gaseous tris(ethylcyclopentadienyl)yttrium (Y(EtCp)3), C atom (bonded to H, 2 C and Y; C-C 1.41 to 1.42 Å, C-Y 2.65 Å; one of 6 alike), isolated molecule | RPBE ΔSCF on r2SCAN+rVV10 geometries (remark: its lab check passed, but lacked some of these elements) | C 1s core ionization energy (vacuum-level reference, calibrated using one measured peak): 289.26 eV | shift in C 1s core ionisation energy relative to carbon attached to 4 H in CH4 gas: -1.58 eV
amorphous Al2O3 with 7.2 OH per nm², C atom (bonded to 2 H and 2 F) of intact adsorbed CH2F2, coverage 0.90 per nm² | PBEsol ΔSCF on r2SCAN+rVV10 geometries (remark: its lab check passed, but had no case like this; one small patch, and a learned potential made the glass; the surface is metastable, as it has a lower form; less sure, as electrons probably drifted into a level that the hole pulls down) | BE(C 1s) relative to E_vac of the surface prior to adsorption (single-line experimental calibration): 295.53 eV
clean Cu(111) surface, C atom (bonded to O and 2 C, and to Cu of the surface; C-O 1.31 Å, C-C 1.40 to 1.53 Å, C-surface Cu 2.36 Å) of intact adsorbed hexafluoroacetylacetone (enol), adsorption density 1.14 nm⁻² | PBEsol ΔSCF on r2SCAN+rVV10 geometries (remark: its lab check passed, but had no case like this) | E_B(C 1s) (E_F = 0, calibrated to one experimental line): 285.75 eV
β-Si3N4(0001) with 6.0 NH2 and 6.0 NH per nm², C atom (in C7H9Ru; bonded to 3 C and Ru) of the adsorbed product of the step N-H* + Ru(EtCp)2 → N-Ru(EtCp)* + EtCpH, coverage 0.67 per nm² | PBEsol ΔSCF on r2SCAN+rVV10 geometries (remark: its lab check passed, but had no case like this; the product may have lower forms) | BE(C 1s) relative to E_vac of the surface prior to adsorption (single-line experimental calibration): 289.08 eV
bare NiAl(110), C atom (in C3NiO3; bonded to O and Ni) of reacted Ni(CO)4 (split into C3NiO3 (on Al and Ni) and CO (on Ni)), coverage 1.08 per nm² | r2SCAN ΔSCF on r2SCAN+rVV10 geometries (remark: its lab check passed, but had no case like this; other products may be lower) | E_B(C 1s) (E_F = 0, calibrated to one experimental line): 286.14 eV
hydroxylated m-ZrO2(-111) at a bridging OH coverage of 4.5 nm⁻², C atom (in CH3S; bonded to 3 H and S) of reacted MeSH (split into CH3S (on Zr) and H (on O)), adsorption density 0.75 nm⁻² | PBEsol ΔSCF on r2SCAN+rVV10 geometries (remark: its lab check passed, but had no case like this; other products may be lower) | BE(C 1s) relative to E_vac of the surface prior to adsorption (single-line experimental calibration): 289.45 eV
amorphous SiO2 bearing 4.1 silicon-bound CH3 groups per square nanometer, C atom (in a molecule with no bond to the surface; bonded to 3 F and C) of intact adsorbed CF3COOH, adsorption density 0.69 nm⁻² | r2SCAN ΔSCF on r2SCAN+rVV10 geometries (remark: its lab check passed, but had no case like this; one small patch, and a learned potential made the glass) | BE(C 1s) relative to E_vac of the surface prior to adsorption (single-line experimental calibration): 297.81 eV
bare m-HfO2(-111) surface, C atom (in C4H12NSi; bonded to 3 H and Si; one of 2 alike) of reacted SiMe2(NMe2)2 (split into C4H12NSi (on Hf and O) and C2H6N (on Hf)), adsorption density 0.76 nm⁻² | r2SCAN ΔSCF on r2SCAN+rVV10 geometries (remark: its lab check passed, but had no case like this; other products may be lower) | BE(C 1s) relative to E_vac of the surface prior to adsorption (single-line experimental calibration): 289.90 eV
pristine GaAs(110), C atom (bonded to H and 2 C) of intact adsorbed acetylacetone (enol), adsorption density 0.74 nm⁻² | r2SCAN ΔSCF on r2SCAN+rVV10 geometries (remark: its lab check passed, but had no case like this; less sure, as electrons probably drifted into a level that the hole pulls down) | BE(C 1s) relative to E_vac of the surface prior to adsorption (single-line experimental calibration): 290.05 eV
Ru(0001) with one hcp-bound O atom per four top-layer Ru atoms (2×2 periodicity), C atom (bonded to 3 H and C) of intact adsorbed MeCHO, adsorption density 0.99 nm⁻² | r2SCAN ΔSCF on r2SCAN+rVV10 geometries (remark: the hole is probably overscreened in this small cell) | E_B(C 1s) (E_F = 0, calibrated to one experimental line): 285.62 eV
clean (010) face of orthorhombic NiSi (Pnma, shortest axis b), C atom (bonded to 2 F and C, and to Si of the surface; one of 2 alike) of intact adsorbed hexafluorobutadiene, adsorption density 0.89 nm⁻² | PBEsol ΔSCF on r2SCAN+rVV10 geometries (remark: its lab check passed, but had no case like this; the thin slab distorts; the surface is metastable, as it has a lower form; at best metastable, as a reacted form is lower) | E_B(C 1s) (E_F = 0, calibrated to one experimental line): 288.27 eV
OH-terminated anatase TiO2(001) (4.7 terminal OH nm⁻²), C atom (in C6H19N2Si, which has no bond to the surface; bonded to 3 H and N; C-N 1.49 Å; one of 3 alike) of reacted SiMe2(NMe2)2 (turned into C6H19N2Si (with H from the slab, with no bond to the surface)), adsorption density 0.78 nm⁻² | HSE06 ΔSCF on r2SCAN+rVV10 geometries (remark: its lab check passed, but had no case like this; the real surface's full reconstruction is left out; other products may be lower) | BE(C 1s) relative to E_vac of the surface prior to adsorption (single-line experimental calibration): 292.05 eV
gaseous tris(N,N'-diisopropylformamidinato)indium (In(iPr-fmd)3), C atom (bonded to H and 2 N; one of 3 alike), isolated molecule | r2SCAN ΔSCF on r2SCAN+rVV10 geometries (remark: its lab check passed, but lacked some of these elements) | C 1s core ionization energy (vacuum-level reference, calibrated using one measured peak): 291.28 eV | shift in C 1s core ionisation energy relative to carbon attached to 4 H in CH4 gas: 0.44 eV | C 1s initial-state shift vs. C bound to 4 H in CH4(g): 2.00 eV | C 1s BE shift due to final-state effects, referenced to C with 4 bonded H neighbors in CH4 vapor: -1.56 eV
clean Si(100)-p(2×2) surface with asymmetric dimers, C atom (in C4H10Al; bonded to 2 H, C and Al; one of 2 alike) of reacted AlEt3 (split into C4H10Al (on Si) and C2H5 (on Si)), adsorption density 0.85 nm⁻² | r2SCAN ΔSCF on r2SCAN+rVV10 geometries (remark: its lab check passed, but had no case like this; other products may be lower) | BE(C 1s) relative to E_vac of the surface prior to adsorption (single-line experimental calibration): 288.12 eV
clean Mo(110) surface, C atom (in C4H9S; bonded to 2 H, C and S) of reacted BuSH (split into C4H9S (on Mo) and H (on Mo)), adsorption density 0.89 nm⁻² | r2SCAN ΔSCF on r2SCAN+rVV10 geometries (remark: its lab check passed, but had no case like this; other products may be lower) | E_B(C 1s) (E_F = 0, calibrated to one experimental line): 284.82 eV
clean Ir(111) surface, C atom (in C4H13NSi2; bonded to 3 H and Si; one of 4 alike) of reacted SiMe3(NHSiMe3) (split into C4H13NSi2 (on Ir) and 2 × CH3 (on Ir)), adsorption density 0.98 nm⁻² | RPBE ΔSCF on r2SCAN+rVV10 geometries (remark: its lab check passed, but had no case like this; other products may be lower; a charge-transfer final state, so the main line may lie higher) | E_B(C 1s) (E_F = 0, calibrated to one experimental line): 284.08 eV